Q: What does HSE06+D3(BJ) give for interstitial oxygen near the interface between amorphous Al₂O₃ and monolayer MoS₂ (distance to interface 1 = 5.5 Å, in a-Al₂O₃, local coordination 2 Al + 1 O at q = +1, 3 Al at q = -2) (remark: one site in one model; not converged with the cell's size; its depth differs with its charge; this method missed its lab check)?
A: The thermodynamic charge transition level ε(0/-2) relative to the valence band maximum of monolayer MoS₂ is 1.02 eV, the ε(0/-2) below the CBM of monolayer MoS₂ is 1.10 eV, the defect level (0/-2) above E_V of a-Al₂O₃ is 1.81 eV and the thermodynamic transition level (0/-2), energy below the conduction band minimum of amorphous Al₂O₃ is 3.63 eV.